Calculated properties

Task: estimate the PBE+U result for NaNiMnO$_4$ (space group No. 74).
Answer: enthalpy of formation -1.58 eV/atom

Q: What does LDA give for Y$_3$Sc$_2$GaN$_6$ (space group No. 10)?
A: The calculated bandgap energy is 0.28 eV.

Q: What does PBE+U give for SrV$_2$Si$_2$O$_8$ (space group No. 147)?
A: The enthalpy of formation is -2.98 eV/atom.

Task: estimate the PET-OMat-S (machine-learned potential) result for MgCd$_3$Zn$_2$S$_6$ (space group No. 156) (-1.5% uniaxial strain parallel to [1$\bar{1}$00]).
Answer: volume per atom 23.5 Å3/atom

Task: estimate the r2SCAN+D3(BJ) result for SnCuO$_2$ (space group No. 99) (in the unit cell of SnCdO$_2$) (remark: doubtful).
Answer: near-Fermi-level density of states (DOS, window half-width ≈ 0.2 eV) 0.391 states/eV per atom

Task: estimate the rVV10 result for GeSb$_2$S$_4$ (space group No. 160) (at 6 GPa).
Answer: length of lattice vector a 3.826 Å, cell parameter along the c axis 35.94 Å, ρ 4.858 g/cm3, average nearest-neighbor distance 2.643 Å, shortest Ge–neighbor distance in the first coordination shell 2.509 Å and longest Ge bond length in the first coordination shell 2.509 Å

Q: What does PET-OMAD-S (machine-learned potential) give for Zr3Bi (space group P63/mmc)?
A: The volume per atom is 22.2 Å3/atom.

Q: What does MACE-MPA-0 (machine-learned potential) give for PbBiInTe$_4$ (space group No. 119)?
A: The volume per atom is 36.2 Å3/atom.

Q: What does GGA-PBE give for Ba$_3$HfTi$_2$O$_9$ (space group No. 38) (+1% uniaxial strain parallel to [001])?
A: The volume per atom is 13.8 Å3/atom.

Task: estimate the MACE-MPA-0 (machine-learned potential) result for BaPbZr$_2$O$_6$ (space group No. 38) (remark: without LO-TO splitting).
Answer: maximum zone-center phonon frequency (no LO-TO splitting) 701 cm⁻¹

Task: estimate the PET-OMat-S (machine-learned potential) result for Au$_3$Ag$_3$In$_2$ (space group No. 187).
Answer: elastic constant C$_{44}$ 25.41 GPa

Task: estimate the GGA-PBE result for a 2D slab of HfSSe.
Answer: ionization potential 6.52 eV

Task: estimate the GGA-PBEsol result for Ba2ScRuO6 (space group Fm-3m).
Answer: volume per atom 13.3 Å3/atom

Q: What does LDA give for wurtzite HgSe?
A: The enthalpy of formation is -0.19 eV/atom.
Measurements on HgSe (F-43m) find a formation enthalpy of -59.5 kJ/mol (298 K).

Q: What does RPBE give for PdNiGe$_2$ (space group No. 26)?
A: The near-Fermi-level density of states (DOS, window half-width ≈ 0.2 eV) is 0.287 states/eV per atom.

Task: estimate the r²SCAN result for HfWTi$_2$O$_8$ (space group No. 44) (ε = -2.4% along [010], all other strain components zero).
Answer: maximum local spin moment 1.153 μ_B, strain energy per atom 10.01 meV/atom and σ$_{uniaxial}$ (tensile > 0) -11.79 GPa